When a random alloy of LaTi0.125Y0.875O3 (space group Pnma) is calculated with r2SCAN+U, the formation energy is -3.8 eV atom⁻¹.
We ran r2SCAN+rVV10 on Pt3MnSe8 (space group #166) and found that its formation energy is -0.5 eV atom⁻¹.
When Mg4TeSe3 (space group #160) is calculated with r2SCAN+rVV10, the formation energy is -1.3 eV atom⁻¹.
When tetradymite (Bi2Te2S) (space group #166) is calculated with r2SCAN+rVV10, the formation energy is -0.3 eV atom⁻¹.
When a random alloy of La0.25Y0.75VO3 (space group P21/c) is calculated with r2SCAN+U, the formation energy is -3.3 eV atom⁻¹.
When 2H-CoAgO2 is calculated with r2SCAN+U, the formation energy is -0.9 eV atom⁻¹.
When a random alloy of ZrGexSi1−xO4 (x = 0.75) (space group #88) is calculated with DFT (r2SCAN), the formation energy is -2.9 eV atom⁻¹.
We ran DFT (r2SCAN) on a random alloy of CaAuxCu1−xIn2 (x = 0.25) (space group #63) and found that its formation energy is -0.5 eV atom⁻¹.
We ran r2SCAN+rVV10 on a random alloy of PdxNi1−xTe2 (x = 0.5) (space group #164) and found that its formation energy is -0.3 eV atom⁻¹.
When La2SiBr2 (space group #164) is calculated with r2SCAN+rVV10, the formation energy is -1.6 eV atom⁻¹.
When a random alloy of Hf0.75Ti0.25O2 (space group P21/c) is calculated with DFT (r2SCAN), the formation energy is -3.7 eV atom⁻¹.
We ran DFT (r2SCAN) on SrP3 (space group C2/m) and found that its formation energy is -0.8 eV atom⁻¹.